{"compound": "AlCu", "space_group": "C2/m", "system": "exact stoichiometry, axes chosen so that β = 125°", "method": "PBEsol + transition-state theory with r2SCAN vibrations", "remark": "the same calculation in r2SCAN missed its lab check on diffusion in compounds; leaves out a mechanism that could be faster; a lower path may exist", "local Arrhenius slope at 300 °C, as an activation energy, of the net-transport (not tracer) diffusivity of Cu in the b direction [eV]": 1.73, "log10 D_Cu (cm²/s) at 100 °C, ∥ b, net transport, not tracer": -24.7, "log10 D_Cu (cm²/s) at 300 °C, ∥ b, net transport, not tracer": -16.6, "log10 D_Cu (cm²/s) at 400 °C, ∥ b, net transport, not tracer": -14.4}
{"compound": "Al2Cu", "space_group": "I4/mcm", "system": "0.2 at% Cu above stoichiometry", "method": "RPBE + transition-state theory with r2SCAN vibrations", "remark": "the same calculation in r2SCAN missed its lab check on diffusion in compounds; a lower path may exist", "Arrhenius activation energy of the c-axis mass-transport diffusion coefficient of Cu (not the tracer coefficient) at 300 °C [eV]": 1.21, "log₁₀(Dc / cm² s⁻¹) for net Cu transport at 100 °C (non-tracer)": -18.0, "log₁₀(Dc / cm² s⁻¹) for net Cu transport at 300 °C (non-tracer)": -12.3, "log₁₀(Dc / cm² s⁻¹) for net Cu transport at 400 °C (non-tracer)": -10.7}